According to r2SCAN, Ti₃Co₂Al₃ intermetallic (space group P6̄2m, #189) has an E_form of -0.45 eV atom⁻¹. At the PBEsol level, platinum replacing silicon (Pt_Si) in gamma-Nb₅Si₃ (16.7% Pt substitution) shows a density of states N(E) averaged over approximately EF ± 0.4 eV of 0.684 states/eV per atom. According to SevenNet-l3i5 (machine-learned potential), the (100) facet of Fe₂CoPt intermetallic (space group I4̄m2, #119) (5.4 Å thick layer) has a specific surface energy of 2.39 J/m2. According to rSCAN, B2 PdCu (space group Pm3̄m, #221) (remark: doubtful: the average over energy may be far from the value at the Fermi level itself, and can even change the other way) has a density of states N(E) averaged over approximately EF ± 0.4 eV of 1.080 states/eV per atom.